Calculated properties

According to HSE, monoclinic SnLa4PTe2 (P2/m) has a cell volume per atom of 32.8 A^3/atom.